Computed values

With HSE06, we obtain for InCdLiTe2Se [#1] (P1-type order, 50% pairs of dissimilar atoms) a theoretical band gap of 1.49 eV.
With rev-vdW-DF2, we obtain for CP2OSe2 [#19] a theoretical smallest direct gap of 0.636 eV.
Calculations on Sr2CoBiO6 [I4/m] with BLYP yield a density of states within about 0.2 eV of the Fermi level of 0.601 states/eV per atom, a spin polarisation near the Fermi level of -69.75 % and a largest spin moment on one atom of 1.017 μB.
With HSE06, we obtain for PbCaTeO6 [#149] (same cell size and shape as SrPbTeO6) a mean electron mass of 0.41 m_e.
With HSE06, we obtain for HgZnSeTe [P1] (P1 order with 58% unlike pairs) a density of 6.765 g/cm³, a mean distance to the nearest neighbour of 2.579 Å, a lattice constant a of 7.505 Å, a lattice constant b of 7.545 Å and a lattice constant c of 8.691 Å.
Calculations on VW2O6 [#136] with PBEsol yield a density of states within about 0.4 eV of the Fermi level of 0.443 states/eV per atom, a spin polarisation near the Fermi level of 29.58 % and a largest spin moment on one atom of 1.116 μB.
Calculations on SbGaO3 [#62] (same cell size and shape as SbInO3) with HSE06 yield an onset of strong absorption (10 per μm) of 3.652 eV, a reflectance at 589 nm of 16.25 %, a refractive index at 589 nm of 2.351, an extinction coefficient at 589 nm of 0.000, a refractive index at 193 nm of 2.381 and an extinction coefficient at 193 nm of 0.911.
Calculations on ZnBeTe2 [#115] (biaxial ε∥ = -1.5%, (001) plane) with PBEsol yield a strain normal to the (001) plane of 1.435 %.
Calculations on MnIn [P4/mmm] with TPSS yield an energy of formation of 0.18 eV/atom.
With HSE06, we obtain for FeLuSi [#62] (same cell size and shape as ScFeSi) a density of states within about 0.4 eV of the Fermi level of 0.609 states/eV per atom.
Calculations on Al6Rh2CuCo2Ru [#25] with r2SCAN+rVV10 yield a density of states within about 0.4 eV of the Fermi level of 0.359 states/eV per atom.
Calculations on Al2CuCo [#139] (under uniaxial strain of -2% in the [110] direction) with PET-OMAD-S (machine-learned potential) yield a volume of 12.0 Å³/atom.
Calculations on CrMn2ZnO6 [#146] with CHGNet 0.3.0 (machine-learned potential) yield a volume of 10.5 Å³/atom.
Calculations on C6H8N2O2 [#14] (at 3 gigapascals) with PET-OMat-S+D3(BJ) (machine-learned potential) (remark: without LO-TO splitting) yield a top optical phonon of 3134 cm-1.
With vdW-DF-C09, we obtain for PdKCsSi2 [#187] (remark: without LO-TO splitting) a top optical phonon of 655 cm-1.
With MACE-MPA-0 (machine-learned potential), we obtain for BiAuOS [#67] a volume of 18.7 Å³/atom.